formula, space group, case, method, result
ordered Sn0.75Si0.25C, P-43m, "(001) biaxial strain, ε_∥ = +2.4%, ε_⊥ = 0", PET-OMat-S (machine-learned potential), elastic strain energy 16.50 meV per atom; mean in-plane stress (negative in compression) 7.081 GPa
In3As2Sb, P3m1, +2.4% shear strain between [1-100] and [0001], PBEsol, elastic strain energy 1.050 meV per atom; shear component of the stress tensor 0.463 GPa